Simulation summary

Calculations on HfZr5Rh6 (No. 12) with r2SCAN yield a N_5d(E_F) of Hf in states/(eV·Hf atom) of 0.36, a N_4d(E_F) of Zr in states/(eV·Zr atom) of 0.46 and a N_4d(E_F) of Rh in states/(eV·Rh atom) of 0.20. With r2SCAN, we obtain for Y2CoIr3Si4 (No. 115) a N_4d(E_F) of Y in states/(eV·Y atom) of 0.68, a N_3d(E_F) of Co in states/(eV·Co atom) of 0.62, a N_5d(E_F) of Ir in states/(eV·Ir atom) of 0.42 and a N_3p(E_F) of Si in states/(eV·Si atom) of 0.34. Calculations on SrCu2Ge (No. 194) with r2SCAN yield a N_4d(E_F) of Sr in states/(eV·Sr atom) of 0.50, a N_3d(E_F) of Cu in states/(eV·Cu atom) of 0.076, a N_4s(E_F) of Ge in states/(eV·Ge atom) of 0.031 and a N_4p(E_F) of Ge in states/(eV·Ge atom) of 0.29. With r2SCAN, we obtain for NbWMo (I4mm) a N_4d(E_F) of Nb in states/(eV·Nb atom) of 0.31, a N_5d(E_F) of W in states/(eV·W atom) of 0.27 and a N_4d(E_F) of Mo in states/(eV·Mo atom) of 0.26. With r2SCAN, we obtain for Gd3Co2Ge4 (No. 12) a N_5d(E_F) of Gd in states/(eV·Gd atom) of 0.41, a N_4f(E_F) of Gd in states/(eV·Gd atom) of 0.026, a N_3d(E_F) of Co in states/(eV·Co atom) of 0.61, a N_4s(E_F) of Ge in states/(eV·Ge atom) of 0.019 and a N_4p(E_F) of Ge in states/(eV·Ge atom) of 0.17. With r2SCAN, we obtain for SrPd4Si12 (No. 204) a N_4d(E_F) of Sr in states/(eV·Sr atom) of 0.26, a N_4d(E_F) of Pd in states/(eV·Pd atom) of 0.099 and a N_3p(E_F) of Si in states/(eV·Si atom) of 0.53. Calculations on Hf4C2PS (No. 187) with r2SCAN yield a N_5d(E_F) of Hf in states/(eV·Hf atom) of 0.54, a N_2p(E_F) of C in states/(eV·C atom) of 0.072, a N_3p(E_F) of P in states/(eV·P atom) of 0.12 and a N_3p(E_F) of S in states/(eV·S atom) of 0.058. Calculations on PdAg6Zn10 (No. 162) with r2SCAN yield a N_4d(E_F) of Pd in states/(eV·Pd atom) of 0.12, a N_4d(E_F) of Ag in states/(eV·Ag atom) of 0.030 and a N_3d(E_F) of Zn in states/(eV·Zn atom) of 0.004. With r2SCAN+rVV10, we obtain for MnSbTe3 (No. 62) a N_3d(E_F) of Mn in states/(eV·Mn atom) of 0.19, a N_5s(E_F) of Sb in states/(eV·Sb atom) of 0.031, a N_5p(E_F) of Sb in states/(eV·Sb atom) of 0.084, a N_5s(E_F) of Te in states/(eV·Te atom) of 0.008 and a N_5p(E_F) of Te in states/(eV·Te atom) of 0.31. With r2SCAN, we obtain for Ca2Au3Sb (No. 69) a N_3d(E_F) of Ca in states/(eV·Ca atom) of 0.33, a N_5d(E_F) of Au in states/(eV·Au atom) of 0.070, a N_5s(E_F) of Sb in states/(eV·Sb atom) of 0.022 and a N_5p(E_F) of Sb in states/(eV·Sb atom) of 0.41. With r2SCAN, we obtain for PdPtCuSb (No. 216) a N_4d(E_F) of Pd in states/(eV·Pd atom) of 0.28, a N_5d(E_F) of Pt in states/(eV·Pt atom) of 0.37, a N_3d(E_F) of Cu in states/(eV·Cu atom) of 0.13, a N_5s(E_F) of Sb in states/(eV·Sb atom) of 0.13 and a N_5p(E_F) of Sb in states/(eV·Sb atom) of 0.42. Calculations on V5Rh6Ge (No. 71) with r2SCAN yield a N_3d(E_F) of V in states/(eV·V atom) of 0.52, a N_4d(E_F) of Rh in states/(eV·Rh atom) of 0.19, a N_4s(E_F) of Ge in states/(eV·Ge atom) of 0.017 and a N_4p(E_F) of Ge in states/(eV·Ge atom) of 0.072. Calculations on La4NiSb (No. 11) with r2SCAN yield a N_5d(E_F) of La in states/(eV·La atom) of 0.85, a N_4f(E_F) of La in states/(eV·La atom) of 0.085, a N_3d(E_F) of Ni in states/(eV·Ni atom) of 0.20, a N_5s(E_F) of Sb in states/(eV·Sb atom) of 0.015 and a N_5p(E_F) of Sb in states/(eV·Sb atom) of 0.10. With r2SCAN, we obtain for Zr2Mn17 (Cm) a N_4d(E_F) of Zr in states/(eV·Zr atom) of 0.94 and a N_3d(E_F) of Mn in states/(eV·Mn atom) of 0.50. Calculations on Cu3AuAl2 (No. 12) with r2SCAN yield a N_3d(E_F) of Cu in states/(eV·Cu atom) of 0.073, a N_5d(E_F) of Au in states/(eV·Au atom) of 0.061 and a N_3p(E_F) of Al in states/(eV·Al atom) of 0.26. Calculations on Pt4Sb3As (No. 187) with r2SCAN yield a N_5d(E_F) of Pt in states/(eV·Pt atom) of 0.37, a N_5s(E_F) of Sb in states/(eV·Sb atom) of 0.081, a N_5p(E_F) of Sb in states/(eV·Sb atom) of 0.40, a N_4s(E_F) of As in states/(eV·As atom) of 0.090 and a N_4p(E_F) of As in states/(eV·As atom) of 0.48. Calculations on TlCuZrTeS2 (No. 63) with r2SCAN+rVV10 yield a N_3p(E_F) of S in states/(eV·S atom) of 0.010. With r2SCAN, we obtain for Sc8CuIn3 (No. 186) a N_3d(E_F) of Sc in states/(eV·Sc atom) of 0.94, a N_3d(E_F) of Cu in states/(eV·Cu atom) of 0.14, a N_5s(E_F) of In in states/(eV·In atom) of 0.009 and a N_5p(E_F) of In in states/(eV·In atom) of 0.16. Calculations on CoIr (No. 12) with r2SCAN yield a N_3d(E_F) of Co in states/(eV·Co atom) of 1.17 and a N_5d(E_F) of Ir in states/(eV·Ir atom) of 0.71. With r2SCAN+U, we obtain for Sr2CoPdO6 (No. 2) a N_4d(E_F) of Sr in states/(eV·Sr atom) of 0.10, a N_3d(E_F) of Co in states/(eV·Co atom) of 0.24, a N_4d(E_F) of Pd in states/(eV·Pd atom) of 1.71 and a N_2p(E_F) of O in states/(eV·O atom) of 0.88. Calculations on Sr3La (No. 194) with r2SCAN yield a N_4d(E_F) of Sr in states/(eV·Sr atom) of 0.82, a N_5d(E_F) of La in states/(eV·La atom) of 2.49 and a N_4f(E_F) of La in states/(eV·La atom) of 0.051. With r2SCAN, we obtain for Ti2Cr4Al3C3 (C2/c) a N_3d(E_F) of Ti in states/(eV·Ti atom) of 0.54, a N_3d(E_F) of Cr in states/(eV·Cr atom) of 0.73, a N_3p(E_F) of Al in states/(eV·Al atom) of 0.10 and a N_2p(E_F) of C in states/(eV·C atom) of 0.045. Calculations on Zr6VRu5 (No. 71) with r2SCAN yield a N_4d(E_F) of Zr in states/(eV·Zr atom) of 0.34, a N_3d(E_F) of V in states/(eV·V atom) of 0.45 and a N_4d(E_F) of Ru in states/(eV·Ru atom) of 0.20. Calculations on Sc2GaAl2 (P4/mbm) with r2SCAN yield a N_3d(E_F) of Sc in states/(eV·Sc atom) of 0.71, a N_4s(E_F) of Ga in states/(eV·Ga atom) of 0.065, a N_4p(E_F) of Ga in states/(eV·Ga atom) of 0.17 and a N_3p(E_F) of Al in states/(eV·Al atom) of 0.27. Calculations on Sr5CaBi4 (No. 12) with r2SCAN+rVV10 yield a N_4d(E_F) of Sr in states/(eV·Sr atom) of 0.008, a N_3d(E_F) of Ca in states/(eV·Ca atom) of 0.005, a N_6s(E_F) of Bi in states/(eV·Bi atom) of 0.001 and a N_6p(E_F) of Bi in states/(eV·Bi atom) of 0.031. With r2SCAN, we obtain for Mg2NbB6 (P6/mmm) a N_4d(E_F) of Nb in states/(eV·Nb atom) of 0.57 and a N_2p(E_F) of B in states/(eV·B atom) of 0.13. With r2SCAN+rVV10, we obtain for Cs3MgBr6 (Cmc21) a N_4p(E_F) of Br in states/(eV·Br atom) of 0.075. With r2SCAN, we obtain for RhCuGa2 (No. 67) a N_4d(E_F) of Rh in states/(eV·Rh atom) of 0.20, a N_3d(E_F) of Cu in states/(eV·Cu atom) of 0.019, a N_4s(E_F) of Ga in states/(eV·Ga atom) of 0.022 and a N_4p(E_F) of Ga in states/(eV·Ga atom) of 0.071. With r2SCAN, we obtain for Zr5TaC6 (No. 12) a N_4d(E_F) of Zr in states/(eV·Zr atom) of 0.17, a N_5d(E_F) of Ta in states/(eV·Ta atom) of 0.20 and a N_2p(E_F) of C in states/(eV·C atom) of 0.16. With r2SCAN+rVV10, we obtain for La8SnBi5 (No. 82) a N_5d(E_F) of La in states/(eV·La atom) of 0.92, a N_4f(E_F) of La in states/(eV·La atom) of 0.084, a N_5s(E_F) of Sn in states/(eV·Sn atom) of 0.007, a N_5p(E_F) of Sn in states/(eV·Sn atom) of 0.16, a N_6s(E_F) of Bi in states/(eV·Bi atom) of 0.007 and a N_6p(E_F) of Bi in states/(eV·Bi atom) of 0.10. With r2SCAN, we obtain for MgNi4B4 (P42/n) a N_3d(E_F) of Ni in states/(eV·Ni atom) of 0.59 and a N_2p(E_F) of B in states/(eV·B atom) of 0.37. Calculations on Ba2In2As3 (No. 12) with r2SCAN+rVV10 yield a N_5d(E_F) of Ba in states/(eV·Ba atom) of 0.048, a N_5s(E_F) of In in states/(eV·In atom) of 0.050, a N_5p(E_F) of In in states/(eV·In atom) of 0.024, a N_4s(E_F) of As in states/(eV·As atom) of 0.007 and a N_4p(E_F) of As in states/(eV·As atom) of 0.073.